Computed values

At the PBE level, CuMn2Se4 (copper manganese selenide) (space group Fd-3m) (transition: Curie) shows an energy of disordered spins above the order of 39 meV per spin, a share of their size that disordered spins keep of 96 % and a change of pressure as the spins disorder of -0.7 GPa.

At the r²SCAN level, CaMn2Ge2 (space group I4/mmm) (transition: Néel) shows an energy of disordered spins above the order of 159 meV per spin, a share of their size that disordered spins keep of 100 % and a change of pressure as the spins disorder of 0.6 GPa.